Computed values

| crystal | symmetry | theory | result |
|---|---|---|---|
| TiSnF$_6$ | Fm$\bar{3}$m | r2SCAN | elastic tensor component C$_{11}$ 127 GPa; elastic tensor component C$_{12}$ 20.1 GPa; elastic tensor component C$_{44}$ 3.8 GPa |
| Co2P3O10 | P-1 | r2SCAN+U | elastic tensor component C$_{44}$ 33.3 GPa; elastic tensor component C$_{55}$ 30.8 GPa; elastic tensor component C$_{66}$ 22.6 GPa; elastic tensor component C$_{14}$ -3.0 GPa; elastic tensor component C$_{15}$ 14.1 GPa; elastic tensor component C$_{16}$ 5.1 GPa |
| PbSeO4 | P21/c | r2SCAN | elastic tensor component C$_{46}$ -6.6 GPa |
| SrCu2GaAl2 | Cmcm | r2SCAN | elastic tensor component C$_{11}$ 120 GPa; elastic tensor component C$_{12}$ 50.3 GPa; elastic tensor component C$_{13}$ 33.0 GPa; elastic tensor component C$_{22}$ 137 GPa; elastic tensor component C$_{23}$ 59.1 GPa; elastic tensor component C$_{33}$ 164 GPa |
| VOF$_2$ | P1 | r2SCAN+U | elastic tensor component C$_{45}$ -0.7 GPa; elastic tensor component C$_{46}$ 1.0 GPa; elastic tensor component C$_{56}$ -28.1 GPa |
| Ba$_2$ZnO$_3$ | C2/c | r2SCAN | elastic tensor component C$_{11}$ 108 GPa; elastic tensor component C$_{12}$ 49.7 GPa; elastic tensor component C$_{13}$ 60.8 GPa; elastic tensor component C$_{22}$ 149 GPa; elastic tensor component C$_{23}$ 64.5 GPa; elastic tensor component C$_{33}$ 162 GPa |
| Heusler Ru2HfSn | Fm-3m | r2SCAN | elastic tensor component C$_{11}$ 382 GPa; elastic tensor component C$_{12}$ 136 GPa; elastic tensor component C$_{44}$ 122 GPa |
| HoBi$_2$O$_4$Br | P4/mmm | r2SCAN | elastic tensor component C$_{11}$ 177 GPa; elastic tensor component C$_{12}$ 94.5 GPa; elastic tensor component C$_{13}$ 33.1 GPa; elastic tensor component C$_{33}$ 85.0 GPa; elastic tensor component C$_{44}$ 27.7 GPa; elastic tensor component C$_{66}$ 90.5 GPa |
| CrUSe$_3$ | Pnma | r2SCAN | elastic tensor component C$_{11}$ 133 GPa; elastic tensor component C$_{12}$ 61.8 GPa; elastic tensor component C$_{13}$ 54.0 GPa; elastic tensor component C$_{22}$ 114 GPa; elastic tensor component C$_{23}$ 45.3 GPa; elastic tensor component C$_{33}$ 89.6 GPa |
| LiEuP$_4$O$_{12}$ | C2/c | r2SCAN | elastic tensor component C$_{44}$ 36.1 GPa; elastic tensor component C$_{55}$ 33.1 GPa; elastic tensor component C$_{66}$ 17.1 GPa; elastic tensor component C$_{15}$ 10.4 GPa; elastic tensor component C$_{25}$ 5.9 GPa; elastic tensor component C$_{35}$ 16.1 GPa |
| PdPtAgSn | F-43m | r2SCAN | elastic tensor component C$_{11}$ 161 GPa; elastic tensor component C$_{12}$ 158 GPa; elastic tensor component C$_{44}$ 63.0 GPa |
| Rh$_4$Ir$_3$Zn | C2/m | r2SCAN | elastic tensor component C$_{44}$ 186 GPa; elastic tensor component C$_{55}$ 125 GPa; elastic tensor component C$_{66}$ 195 GPa; elastic tensor component C$_{15}$ -26.7 GPa; elastic tensor component C$_{25}$ 0.1 GPa; elastic tensor component C$_{35}$ 41.2 GPa |
| Cu$_2$CdGeSe$_3$S | Cm | r2SCAN | elastic tensor component C$_{44}$ 35.5 GPa; elastic tensor component C$_{55}$ 36.0 GPa; elastic tensor component C$_{66}$ 16.1 GPa; elastic tensor component C$_{15}$ -0.8 GPa; elastic tensor component C$_{25}$ 0.4 GPa; elastic tensor component C$_{35}$ -0.9 GPa |
| PbU$_2$S$_5$ | P2$_1$/c | r2SCAN | elastic tensor component C$_{46}$ -0.5 GPa |
| RbCl$_3$ | Pnma | r2SCAN+rVV10 | elastic tensor component C$_{11}$ 23.4 GPa; elastic tensor component C$_{12}$ 7.7 GPa; elastic tensor component C$_{13}$ 18.0 GPa; elastic tensor component C$_{22}$ 26.5 GPa; elastic tensor component C$_{23}$ 7.4 GPa; elastic tensor component C$_{33}$ 24.4 GPa |
| Sr$_2$MnHfS$_5$ | Cmc2$_1$ | r2SCAN | elastic tensor component C$_{11}$ 114 GPa; elastic tensor component C$_{12}$ 26.5 GPa; elastic tensor component C$_{13}$ 24.9 GPa; elastic tensor component C$_{22}$ 79.0 GPa; elastic tensor component C$_{23}$ 33.8 GPa; elastic tensor component C$_{33}$ 49.1 GPa |
| NaCu$_4$(AsO$_4$)$_3$ | C2/c | r2SCAN | elastic tensor component C$_{46}$ 7.5 GPa |
| Ru2SbAs3 | Pm | r2SCAN | elastic tensor component C$_{46}$ -0.4 GPa |
| Y$_3$Pd$_4$Zn$_4$ | Immm | r2SCAN | elastic tensor component C$_{11}$ 138 GPa; elastic tensor component C$_{12}$ 97.4 GPa; elastic tensor component C$_{13}$ 79.4 GPa; elastic tensor component C$_{22}$ 128 GPa; elastic tensor component C$_{23}$ 75.5 GPa; elastic tensor component C$_{33}$ 151 GPa |
| Sc3HfGeSi7 | Pmm2 | r2SCAN | elastic tensor component C$_{11}$ 249 GPa; elastic tensor component C$_{12}$ 76.4 GPa; elastic tensor component C$_{13}$ 45.7 GPa; elastic tensor component C$_{22}$ 198 GPa; elastic tensor component C$_{23}$ 70.4 GPa; elastic tensor component C$_{33}$ 121 GPa |
| C$_{14}$H$_{12}$CoN$_4$ | C2/c | r2SCAN+rVV10 | elastic tensor component C$_{46}$ -0.6 GPa |
| AuAlTe | C2/m | r2SCAN+rVV10 | elastic tensor component C$_{46}$ 23.2 GPa |
| YRuGe$_2$ | P2$_1$/m | r2SCAN | elastic tensor component C$_{44}$ 49.3 GPa; elastic tensor component C$_{55}$ 35.9 GPa; elastic tensor component C$_{66}$ 38.4 GPa; elastic tensor component C$_{15}$ -14.1 GPa; elastic tensor component C$_{25}$ 18.9 GPa; elastic tensor component C$_{35}$ -27.1 GPa |
| K$_3$TiF$_6$ | P$\bar{1}$ | r2SCAN+U | elastic tensor component C$_{44}$ 17.1 GPa; elastic tensor component C$_{55}$ 16.7 GPa; elastic tensor component C$_{66}$ 12.6 GPa; elastic tensor component C$_{14}$ 3.9 GPa; elastic tensor component C$_{15}$ 2.1 GPa; elastic tensor component C$_{16}$ -5.1 GPa |
| Sr$_5$TaN$_4$F$_2$ | Amm2 | r2SCAN | elastic tensor component C$_{11}$ 117 GPa; elastic tensor component C$_{12}$ 49.6 GPa; elastic tensor component C$_{13}$ 36.4 GPa; elastic tensor component C$_{22}$ 98.4 GPa; elastic tensor component C$_{23}$ 38.5 GPa; elastic tensor component C$_{33}$ 145 GPa |
| BaCaAu$_3$ | Cmcm | r2SCAN | elastic tensor component C$_{11}$ 56.4 GPa; elastic tensor component C$_{12}$ 34.2 GPa; elastic tensor component C$_{13}$ 37.8 GPa; elastic tensor component C$_{22}$ 92.3 GPa; elastic tensor component C$_{23}$ 55.5 GPa; elastic tensor component C$_{33}$ 83.3 GPa |
| Ba$_8$Mg$_2$Au | C2/m | r2SCAN | elastic tensor component C$_{44}$ 6.8 GPa; elastic tensor component C$_{55}$ 6.0 GPa; elastic tensor component C$_{66}$ 9.9 GPa; elastic tensor component C$_{15}$ -2.1 GPa; elastic tensor component C$_{25}$ 0.7 GPa; elastic tensor component C$_{35}$ -1.9 GPa |
| FeNb$_2$S$_4$ | P$\bar{3}$m1 | r2SCAN+rVV10 | elastic tensor component C$_{11}$ 205 GPa; elastic tensor component C$_{12}$ 52.9 GPa; elastic tensor component C$_{13}$ 26.9 GPa; elastic tensor component C$_{33}$ 91.5 GPa; elastic tensor component C$_{44}$ 26.0 GPa; elastic tensor component C$_{14}$ -4.2 GPa |
| NiPd$_3$S$_4$ | P4$_2$/m | r2SCAN | elastic tensor component C$_{11}$ 184 GPa; elastic tensor component C$_{12}$ 95.3 GPa; elastic tensor component C$_{13}$ 89.9 GPa; elastic tensor component C$_{33}$ 212 GPa; elastic tensor component C$_{44}$ 25.4 GPa; elastic tensor component C$_{66}$ 47.7 GPa |
| CdFe$_2$O$_4$ spinel ferrite | - | r2SCAN+U | elastic tensor component C$_{11}$ 209 GPa; elastic tensor component C$_{12}$ 151 GPa; elastic tensor component C$_{44}$ 74.8 GPa |
| TaMoCN | Imm2 | r2SCAN | elastic tensor component C$_{44}$ 246 GPa; elastic tensor component C$_{55}$ 236 GPa; elastic tensor component C$_{66}$ 271 GPa |
| ZrAg$_5$ | P4/mmm | r2SCAN | elastic tensor component C$_{11}$ 128 GPa; elastic tensor component C$_{12}$ 80.6 GPa; elastic tensor component C$_{13}$ 92.5 GPa; elastic tensor component C$_{33}$ 132 GPa; elastic tensor component C$_{44}$ 54.2 GPa; elastic tensor component C$_{66}$ 15.8 GPa |